Calculated properties

Ru [Fm-3m], Ir on Ru's site at the coherent twin boundary on (111) / DFT (r2SCAN) / Bader charge on Ir at the site closest to the fault plane -0.42 e / d_min(Ir–X) at the site nearest the fault plane, X = any neighboring atom 2.657 Å / net atomic charge of Ir from Bader analysis, far from the fault -0.43 e / nearest-neighbor distance of Ir far from the fault 2.689 Å / relaxation volume far from the fault 0.6 Å^3
orthorhombic nickel monosilicide [Pnma, #62], vacancy-assisted Ir migration, initial Ir substitution on the Si sublattice with an Si vacancy, most stable pair places Ir on a Ni site, setting b < a < c / DFT (r2SCAN) / Q_B(Ir, TS) from Bader charge analysis -0.93 e / local magnetic moment on Ir in the transition state 0 μB / relaxation volume ΔV_rel at the transition state -4.2 Å^3 / shortest Ir–Ni separation in the transition-state geometry 2.45 Å / shortest Ir–Si separation in the transition-state geometry 2.48 Å
pristine iridium (111) substrate, surface Ir atom (bonded to 9 Ir, and to O of the adsorbate; 0.1 Å above the adsorbate-free surface's top heavy atom; one of 3 alike) beside the adsorbed product of the step OH* → O* + H* (earlier: OH is adsorbed alone), θ = 0.98 nm⁻² / r2SCAN on r2SCAN+rVV10 geometries (remark: the product may have lower forms) / Ir Bader charge (ground state) 0.19 e / Ir Bader charge (core-hole state, incl. hole charge) 0.03 e
tetragonal molybdenum disilicide [I4/mmm, #139], Ir interstitial defect (Ir(i)) / DFT (r2SCAN) / net Bader charge of iridium -3.18 e / atomic magnetic moment of iridium 0 μB / defect relaxation volume 28.4 Å^3 / nearest Ir–Si separation 2.17 Å / nearest Ir–Mo separation 2.68 Å
one Ir interstitial in porous carbon-doped oxide (SiCOH) with a methyl-to-Si ratio of 2/3, in the +2 charge state, mean over the most stable site of each cell / DFT (r2SCAN) (remark: the glass is a bond-switching model) / Q_B(Ir) 0.59 e / total spin magnetic moment 1 μB
sp²-bonded a-BN with one extra Ir atom, net charge +1, mean of the cells / DFT (r2SCAN) (remark: the glass is a bond-switching model; the guest binds to a flaw of the glass in some cells) / Bader charge of Ir at the start of migration 0.41 e / total magnetisation at the starting point of the migration path 0.0 μB / minimum Ir–neighbour separation at the beginning of the migration path 2.00 Å / strain energy of the amorphous host at the initial state of the hop 0.80 eV
HfN [Fm-3m], Ir migration by the interstitial mechanism / DFT (r2SCAN) / Bader charge on Ir in the most stable configuration -1.64 e / magnetic moment of Ir in the lowest-energy state 0 μB / relaxation volume in the lowest-energy state 28.5 Å^3 / closest Ir-N contact in the lowest-energy structure 1.97 Å / closest Ir-Hf contact in the lowest-energy structure 2.40 Å
cubic titanium monocarbide [Fm-3m, #225], migration of the Ir interstitial / DFT (r2SCAN) / Bader charge on Ir in the most stable configuration -0.66 e / magnetic moment of Ir in the lowest-energy state 0 μB / relaxation volume in the lowest-energy state 22.3 Å^3 / closest Ir-C contact in the lowest-energy structure 2.03 Å / closest Ir-Ti contact in the lowest-energy structure 2.28 Å
orthorhombic dimolybdenum carbide [Pbcn, #60], Ir substituting for Mo (IrMo) / DFT (r2SCAN) / net Bader charge of iridium -0.29 e / atomic magnetic moment of iridium 0 μB / defect relaxation volume -0.8 Å^3 / nearest Ir–C separation 2.07 Å
amorphous Nb2O5 with one added Ir atom, in the +3 charge state, mean over the most stable site of each cell / DFT (r2SCAN) (remark: a learned potential made the glass) / Q_B(Ir) 1.52 e / total spin magnetic moment 0.0 μB